| compound | symmetry | case | functional | remark | N_p↑ − N_p↓ in the atom's PAW sphere [electrons] |
|---|---|---|---|---|---|
| AlN (aluminum nitride) | - | Ca_{Al}–B_{Al}, charge 0, spin 1/2, about Cs symmetry, nucleus: N with 4 Al at 1.87 to 1.89 Å, 2.9 Å from the atom with the most spin, mean of 2 alike | HSE06 hybrid DFT | - | 0.032 |
| monoclinic zirconia | P2_1/c | Sr_{Zr}–F_{O}, charge 0, spin 1/2, on the O site with 3 Zr at a mean 2.09 Å, about C1 symmetry, nucleus: O with 2 Zr at 2.05 to 2.12 Å, 1 O at 2.09 Å and 1 Sr at 2.38 Å, with the most spin | HSE06 hybrid DFT | this charge is never the stable one | 0.479 |
| corundum (alumina) | - | Ge_{Al}–Ge_{Al}, charge -1, spin 1/2, about C1 symmetry, nucleus: O with 3 Al at 1.85 to 1.98 Å and 1 Ge at 2.14 Å, 2.14 Å from the atom with the most spin | HSE06 hybrid DFT | this charge is never the stable one | 0.037 |